DFT results

a-InGaZnO4 (low density, 5.24 g/cc), O atom (bonded to 1 Ga and 2 Zn; 3.91 Å from the defect) at interstitial H (charge -1; as a hydroxyl; nearest metals Zn at 2.3 Å, Zn at 2.6 Å, In at 2.9 Å, In at 3.0 Å and In at 3.3 Å); LAK on r²SCAN geometries (remark: such values missed their lab check; a learned potential made the glass; metals trap two of the electrons, and in HSE06 such forms are almost never as stable as charge +1); ¹⁷O quadrupolar coupling constant C_Q 3.95 MHz